* Ga4Sb3N (space group Pm-3m): LAK volume 22 Å³/atom
* V₁₅Fe (space group Cmmm), pressure: 8 GPa: DFT (PBEsol) volume 12 Å³/atom